{"formula": "BiSb3S4TeSe", "sg": "Cm", "xc": "r²SCAN+rVV10", "remark": "doubtful: it includes the strain energy of another functional's geometry", "alloy formation enthalpy from the Cm parent compounds BiSb₃S₄Te₂ and BiSb₃S₄Se₂ [meV atom⁻¹]": 1.786}